{"compound": "Ni2AsSe2", "system": "two-dimensional (2D) nanosheet, two layers, turned 180°, Se over Se", "method": "HSE06+D3(BJ)", "workfunction [eV]": 5.48}
{"compound": "Mn2Ga2Se5", "system": "sheet, two layers, turned 180°, Se over a deeper Se", "method": "BEEF-vdW", "workfunction [eV]": 4.31}
{"compound": "NbSeTe", "system": "two-dimensional (2D) nanosheet, two layers, parallel, Se over a hollow", "method": "LDA", "remark": "doubtful", "workfunction [eV]": 5.33}
{"compound": "SnAsSe3", "system": "two-dimensional (2D) nanosheet, two layers, parallel, Se over a deeper Se", "method": "BEEF-vdW", "workfunction [eV]": 5.47}
{"compound": "Ni2SnTe2", "system": "sheet, two layers, parallel, Te over Te", "method": "rev-vdW-DF2", "workfunction [eV]": 5.06}
{"compound": "Co2AsTe2", "system": "two-dimensional (2D) nanosheet, two layers, turned 180°, Te over Te", "method": "r²SCAN+rVV10", "workfunction [eV]": 4.77}